Simulation summary

compound & symmetry & theory & result \\
\hline
HfMgNZr$_{2}$ & P4/mmm & DFT (r2SCAN) & density of states at the Fermi level 0.54 per eV per atom \\
ClGdO$_{3}$Se & Pnma & r²SCAN shifted to the HSE06 gap & photon energy at which the direct absorption coefficient reaches 1 μm⁻¹ 6.16 eV; calculated optical absorption onset relative to E$_{g}$ 0.14 eV; photon energy at which the direct absorption coefficient reaches 10 μm⁻¹ 6.28 eV; α$_{dir}$(589 nm) 0.00 per μm; photovoltaic efficiency limit of a 0.5 μm film from direct optical transitions 0.0 % \\
CdMgTlZr & Pmmm & DFT (r2SCAN) & mean Bader effective charge Q$_{B}$ of Mg 1.44 e; mean Bader effective charge Q$_{B}$ of Zr 1.02 e; mean Bader effective charge Q$_{B}$ of Cd -1.02 e; mean Bader effective charge Q$_{B}$ of Tl -1.44 e \\
B$_{4}$Nb$_{3}$Ti$_{3}$ & Amm2 & DFT (r2SCAN) & Ti-3d N(E$_{F}$) per eV per Ti atom 1.34; Nb-4d N(E$_{F}$) per eV per Nb atom 0.82; B-2p N(E$_{F}$) per eV per B atom 0.16 \\
InRb$_{2}$Se$_{4}$Tl & I-4 & r²SCAN+rVV10 & mean Bader effective charge Q$_{B}$ of Rb 0.82 e; mean Bader effective charge Q$_{B}$ of Tl 0.74 e; mean Bader effective charge Q$_{B}$ of In 1.12 e; mean Bader effective charge Q$_{B}$ of Se -0.87 e \\
La$_{4}$N$_{2}$Sb$_{3}$Sr$_{2}$ & I4/mmm & r²SCAN+rVV10 & mean Bader effective charge Q$_{B}$ of Sr 1.43 e; mean Bader effective charge Q$_{B}$ of La 1.56 e; mean Bader effective charge Q$_{B}$ of Sb -1.85 e; mean Bader effective charge Q$_{B}$ of N -1.79 e \\
InAsO$_{4}$·H$_{2}$O & P-1 & DFT (r2SCAN) & mean Bader effective charge Q$_{B}$ of In 2.10 e; mean Bader effective charge Q$_{B}$ of H 0.65 e; mean Bader effective charge Q$_{B}$ of As 2.85 e; mean Bader effective charge Q$_{B}$ of O -1.25 e \\
BaIrGe2 & Cmcm & DFT (r2SCAN) & Ba-5d N(E$_{F}$) per eV per Ba atom 0.33; Ir-5d N(E$_{F}$) per eV per Ir atom 0.46; Ge-4s N(E$_{F}$) per eV per Ge atom 0.031; Ge-4p N(E$_{F}$) per eV per Ge atom 0.30 \\
Sr3Sb5 & P-1 & r²SCAN+rVV10 & mean Bader effective charge Q$_{B}$ of Sr 1.40 e; mean Bader effective charge Q$_{B}$ of Sb -0.84 e \\
CuO$_{10}$Te$_{2}$V$_{2}$ & P-1 & hybrid DFT (HSE06) & max abs(m) in Cu atomic spheres 0.77 μB \\
Cs2Na2NpTe4 & C2/m & r²SCAN+rVV10 & ⟨V$_{Bader}$⟩(Cs) 41.6 Å^3; ⟨V$_{Bader}$⟩(Na) 10.1 Å^3; ⟨V$_{Bader}$⟩(Np) 23.4 Å^3; ⟨V$_{Bader}$⟩(Te) 53.9 Å^3 \\
Li3HoEr2Se6 & C2/m & DFT (r2SCAN) & effective hole mass along the ab-plane normal 0.37 mₑ; m$_{h}$* along a 1.8 mₑ; effective mass of holes in the b direction 1.8 mₑ \\